Simulation summary

- bare Ru(0001), reaction Ru(tmm)(CO)3 → C7H5O3Ru* + H* (by C-H scission; Ru(tmm)(CO)3 = tricarbonyl(trimethylenemethane)ruthenium) at a full inhibitor layer of pivalic acid (bound by tBuCOOH → C5H9O2* + ½ H2; 3.8 per nm²), 1.57 nm² cell: r2SCAN+rVV10 (remark: the inhibitors move aside, over an unknown barrier) d<sub>TS</sub>(C–H), reacting atoms 1.53 Å, d<sub>TS</sub>(H–Ru), reacting atoms 1.65 Å, d<sub>TS</sub>(C–Ru), reacting atoms 2.07 Å